Calculated properties

Q: What does PBEsol+DMFT give for Fe2SiSe (Cmcm)?
A: The largest long-lived d-shell local moment in the paramagnetic state is 1.823 Bohr magnetons, the highest instantaneous on-site magnetic moment of the d electrons is 2.336 Bohr magnetons and the quasiparticle mass enhancement factor m*/mb is 3.753.

Q: What does PBEsol+DMFT give for 211 MAX phase vanadium aluminum carbide?
A: The largest long-lived d-shell local moment in the paramagnetic state is 0.149 Bohr magnetons, the highest instantaneous on-site magnetic moment of the d electrons is 1.791 Bohr magnetons and the quasiparticle mass enhancement factor m*/mb is 1.214.

Task: estimate the PBEsol+DMFT result for NbSiC2 (Pmc21).
Answer: largest long-lived d-shell local moment in the paramagnetic state 0.076 Bohr magnetons, highest instantaneous on-site magnetic moment of the d electrons 1.651 Bohr magnetons and quasiparticle mass enhancement factor m*/mb 1.071

Q: What does PBEsol+DMFT give for La2Rh4Si4ON (P4/mmm) (1/1 superlattice)?
A: The largest long-lived d-shell local moment in the paramagnetic state is 0.058 Bohr magnetons, the highest instantaneous on-site magnetic moment of the d electrons is 1.156 Bohr magnetons and the quasiparticle mass enhancement factor m*/mb is 1.028.

Q: What does PBEsol+DMFT give for FeCo2Ni2Pt (Amm2) (1 + 1 superlattice)?
A: The largest long-lived d-shell local moment in the paramagnetic state is 2.317 Bohr magnetons and the highest instantaneous on-site magnetic moment of the d electrons is 2.644 Bohr magnetons.

Q: What does PBEsol+DMFT give for Heusler Co2FeGa?
A: The largest long-lived d-shell local moment in the paramagnetic state is 2.579 Bohr magnetons and the highest instantaneous on-site magnetic moment of the d electrons is 2.785 Bohr magnetons.

Q: What does PBEsol+DMFT give for ordered Zr0.5Ti0.5Mn2 (F-43m)?
A: The largest long-lived d-shell local moment in the paramagnetic state is 0.710 Bohr magnetons, the highest instantaneous on-site magnetic moment of the d electrons is 2.132 Bohr magnetons and the quasiparticle mass enhancement factor m*/mb is 1.699.

Q: What does PBEsol+DMFT give for NbWC2 (Pmc21) (2 + 2 superlattice)?
A: The largest long-lived d-shell local moment in the paramagnetic state is 0.063 Bohr magnetons, the highest instantaneous on-site magnetic moment of the d electrons is 1.655 Bohr magnetons and the quasiparticle mass enhancement factor m*/mb is 1.034.

Q: What does PBEsol+DMFT give for Y6HfTiO2 (P4/mmm) (1 + 1 superlattice)?
A: The largest long-lived d-shell local moment in the paramagnetic state is 0.892 Bohr magnetons, the highest instantaneous on-site magnetic moment of the d electrons is 1.842 Bohr magnetons and the quasiparticle mass enhancement factor m*/mb is 1.227.

Task: estimate the PBEsol+DMFT result for CrFeIr2 (Pmm2).
Answer: largest long-lived d-shell local moment in the paramagnetic state 0.458 Bohr magnetons, highest instantaneous on-site magnetic moment of the d electrons 2.031 Bohr magnetons and quasiparticle mass enhancement factor m*/mb 1.385

Q: What does PBEsol+DMFT give for CoCuAuNi2 (P4mm) (1 + 1 superlattice)?
A: The largest long-lived d-shell local moment in the paramagnetic state is 1.405 Bohr magnetons, the highest instantaneous on-site magnetic moment of the d electrons is 1.773 Bohr magnetons and the quasiparticle mass enhancement factor m*/mb is 4.086.

Q: What does PBEsol+DMFT give for NbMoIr2Co4 (Pm) (1 + 1 superlattice)?
A: The largest long-lived d-shell local moment in the paramagnetic state is 0.333 Bohr magnetons, the highest instantaneous on-site magnetic moment of the d electrons is 1.772 Bohr magnetons and the quasiparticle mass enhancement factor m*/mb is 1.496.

Task: estimate the PBEsol+DMFT result for MoWFe2Pt4 (P4/mmm) (2 + 2 superlattice).
Answer: largest long-lived d-shell local moment in the paramagnetic state 2.608 Bohr magnetons and highest instantaneous on-site magnetic moment of the d electrons 2.812 Bohr magnetons

Task: estimate the PBEsol+DMFT result for ordered Ta0.5Nb0.5Co4Cu (P-4m2) (1/1 superlattice).
Answer: largest long-lived d-shell local moment in the paramagnetic state 0.436 Bohr magnetons, highest instantaneous on-site magnetic moment of the d electrons 1.757 Bohr magnetons and quasiparticle mass enhancement factor m*/mb 1.717

Q: What does PBEsol+DMFT give for LaV2Si2C (P4/mmm)?
A: The largest long-lived d-shell local moment in the paramagnetic state is 0.368 Bohr magnetons, the highest instantaneous on-site magnetic moment of the d electrons is 1.827 Bohr magnetons and the quasiparticle mass enhancement factor m*/mb is 1.362.

Task: estimate the PBEsol+DMFT result for YZrCo2Al (Imm2).
Answer: largest long-lived d-shell local moment in the paramagnetic state 0.158 Bohr magnetons, highest instantaneous on-site magnetic moment of the d electrons 1.435 Bohr magnetons and quasiparticle mass enhancement factor m*/mb 1.221

Q: What does PBEsol+DMFT give for ScFeSiSe (C2/m) (2/2 superlattice)?
A: The largest long-lived d-shell local moment in the paramagnetic state is 2.752 Bohr magnetons and the highest instantaneous on-site magnetic moment of the d electrons is 2.861 Bohr magnetons.

Task: estimate the PBEsol+DMFT result for inverse Heusler Mn2CoSi.
Answer: largest long-lived d-shell local moment in the paramagnetic state 2.626 Bohr magnetons and highest instantaneous on-site magnetic moment of the d electrons 2.989 Bohr magnetons

Task: estimate the PBEsol+DMFT result for LiCoIrSi (F-43m) (1/1 superlattice).
Answer: largest long-lived d-shell local moment in the paramagnetic state 0.112 Bohr magnetons, highest instantaneous on-site magnetic moment of the d electrons 1.347 Bohr magnetons and quasiparticle mass enhancement factor m*/mb 1.273

Q: What does PBEsol+DMFT give for MnFeB (P4/nbm) (2/2 superlattice)?
A: The largest long-lived d-shell local moment in the paramagnetic state is 0.720 Bohr magnetons, the highest instantaneous on-site magnetic moment of the d electrons is 1.993 Bohr magnetons and the quasiparticle mass enhancement factor m*/mb is 1.790.

Q: What does PBEsol+DMFT give for a two-dimensional (2D) nanosheet of VSe2H?
A: The largest long-lived d-shell local moment in the paramagnetic state is 0.000 Bohr magnetons and the highest instantaneous on-site magnetic moment of the d electrons is 1.755 Bohr magnetons.

Task: estimate the PBEsol+DMFT result for L12 FePt3 (Pm-3m) (remark: not the ground state).
Answer: largest long-lived d-shell local moment in the paramagnetic state 2.893 Bohr magnetons and highest instantaneous on-site magnetic moment of the d electrons 3.038 Bohr magnetons

Task: estimate the PBEsol+DMFT result for Hf4PdCu (Cmmm).
Answer: largest long-lived d-shell local moment in the paramagnetic state 0.017 Bohr magnetons, highest instantaneous on-site magnetic moment of the d electrons 0.786 Bohr magnetons and quasiparticle mass enhancement factor m*/mb 1.004

Task: estimate the PBEsol+DMFT result for MnCoSi (P63/mmc).
Answer: largest long-lived d-shell local moment in the paramagnetic state 2.333 Bohr magnetons and highest instantaneous on-site magnetic moment of the d electrons 2.804 Bohr magnetons